formula & space group & case & method & remark & result \\
\hline
NiAl & Pm-3m & randomly placed Al atoms on Ni sites, 11.8 per 100 lattice sites, or 24% of the Ni sites, atoms at rest, averaged over directions & r²SCAN + Kubo-Greenwood on PBEsol geometries & not checked against measurements; a cell changed shape, which a film might not allow & residual electrical resistivity 43.9 micro-ohm cm; ρ$_{res}$/c (c = defect concentration) 3.7 μΩ cm per % of sites \\
HfSi & Pnma & antisite disorder, long-range order parameter 0.75, where 1 is ordered and 0 random, atoms at rest, averaged over directions & PBEsol + Kubo-Greenwood & not checked against measurements; spin-orbit coupling, which is left out, would probably raise it; the lattice partly rebuilt itself on relaxing; a cell changed shape, which a film might not allow & residual electrical resistivity 177 micro-ohm cm \\
AlTi & No. 123 & randomly distributed substitutional Al on Ti sites, Ti-site fraction 12%, overall site fraction 5.9/100, no phonons, direction-averaged & LDA + Kubo-Greenwood on PBEsol geometries & not checked against measurements & residual electrical resistivity 72.4 micro-ohm cm; ρ$_{res}$/c (c = defect concentration) 12 μΩ cm per % of sites \\
NTi & No. 225 & randomly distributed substitutional Al on Ti sites, Ti-site fraction 6%, overall site fraction 2.9/100, no phonons, direction-averaged & r²SCAN + Kubo-Greenwood on PBEsol geometries & not checked against measurements & residual electrical resistivity 12.8 micro-ohm cm; ρ$_{res}$/c (c = defect concentration) 4.4 μΩ cm per % of sites \\
amorphous NbSi2 & - & melt-quenched, atoms at rest & r²SCAN + Kubo-Greenwood on PBEsol geometries & this method missed its lab check on glasses; such Si-rich glasses come out far too low; a learned potential made the glass & residual electrical resistivity 210 micro-ohm cm \\
Al$_{3}$Ni$_{5}$ & No. 65 & randomly located nickel vacancy defects (V_Ni), Ni-site fraction 10%, overall site fraction 6.2/100, no phonons, direction-averaged & r²SCAN + Kubo-Greenwood on PBEsol geometries & not checked against measurements; may be somewhat high, as the method gives the perfect crystal a resistivity too; a cell changed shape, which a film might not allow & residual electrical resistivity 58.5 micro-ohm cm; ρ$_{res}$/c (c = defect concentration) 9.4 μΩ cm per % of sites \\
non-crystalline TiSi$_{2}$ & - & quenched from the melt, no thermal motion & PBEsol + Kubo-Greenwood & the same calculation in r2SCAN missed its lab check on glasses; such Si-rich glasses come out far too low; a learned potential made the glass & residual electrical resistivity 174 micro-ohm cm \\
CTi & No. 225 & randomly distributed substitutional O on C sites, C-site fraction 12%, overall site fraction 5.8/100, no phonons, direction-averaged & PBEsol + Kubo-Greenwood & not checked against measurements; the extrapolation to zero broadening is over 20% unsure & residual electrical resistivity 53.1 micro-ohm cm; ρ$_{res}$/c (c = defect concentration) 9.2 μΩ cm per % of sites \\